DFT results

DFT-PBE run on In3Al2GaN6 [P31m] finished: conduction-band effective mass = 0.13 m0
DFT (LDA) run on SrPbTi₂O₆ [I4̄2m, No. 121] (remark: doubtful) finished: conduction-band effective mass = 0.64 m0
DFT (LDA) run on Sn3Se2S4 [P-1] (remark: doubtful) finished: conduction-band effective mass = 0.30 m0
DFT (r2SCAN) run on mercury gallium selenide [C2, No. 5] finished: conduction-band effective mass = 0.14 m0
PBE+D3(BJ) run on magnesium thioaluminate [R3̄m, No. 166], isolated sheet, 1L finished: conduction-band effective mass = 0.35 m0
DFT-PBE run on Cs2Ga2TeS3 [P1] finished: conduction-band effective mass = 0.80 m0
SCAN run on LaYNb2O8 [P2] finished: conduction-band effective mass = 1.89 m0
PBE+D3 run on ordered Sb₂Se₁.₅S₁.₅ [Pmn2₁, No. 31] finished: conduction-band effective mass = 0.45 m0
r2SCAN+D3(BJ) run on alpha-magnesium chloride [R3̄m, No. 166] finished: conduction-band effective mass = 0.38 m0
DFT-PBEsol run on GaBP₂ [P3m1, No. 156] (remark: doubtful: the gap is so narrow that the bands may be inverted) finished: conduction-band effective mass = 0.32 m0
revPBE+U run on ordered SnZr₀.₅Ti₀.₅O₃ [R3m, No. 160] finished: conduction-band effective mass = 1.67 m0
optB88-vdW run on 1T-HfSe2 [P-3m1] finished: conduction-band effective mass = 0.46 m0
DFT-PBE run on CdInAlO₄ [R3m, No. 160] finished: conduction-band effective mass = 0.21 m0
PBE+D3 run on In3GaSe4 [Pm] finished: conduction-band effective mass = 0.07 m0
DFT-PBEsol run on ordered Cs₀.₅Rb₀.₅H [R3̄m, No. 166] (remark: doubtful) finished: conduction-band effective mass = 0.46 m0
GFN1-xTB (tight binding) run on ordered Sn₀.₂Si₀.₈C [Imm2, No. 44] (remark: doubtful) finished: conduction-band effective mass = 0.43 m0
DFT (LDA) run on Sb₂SeSI₂ [Pmc2₁, No. 26] finished: conduction-band effective mass = 0.30 m0
LAK run on Al3In3P4As2 [Cm] (remark: doubtful) finished: conduction-band effective mass = 0.39 m0
DFT (LDA) run on ScIn₂Cu₃O₆ [C2/m, No. 12] finished: conduction-band effective mass = 0.62 m0
DFT (r2SCAN) run on 3R-molybdenum disulfide [R3m, No. 160] finished: conduction-band effective mass = 0.61 m0; vs experiment: MoS2 (P63/mmc): electron mass 0.85 m_e (approximate, electron-doped surface layer, density of order 1e13 cm-2, ARPES)
DFT (LDA) run on defect chalcopyrite zinc indium telluride finished: conduction-band effective mass = 0.08 m0
PBE+D3(BJ) run on PbSn₃O₄ [Amm2, No. 38], isolated sheet, 1L (remark: doubtful) finished: conduction-band effective mass = 1.82 m0
DFT (LDA) run on TiSnSi₈C₁₀ [Pm, No. 6] finished: conduction-band effective mass = 0.45 m0
DFT (r2SCAN) run on ferroelectric lithium niobate (remark: doubtful: the result may have an error that comes from the set-up or the analysis) finished: conduction-band effective mass = 1.09 m0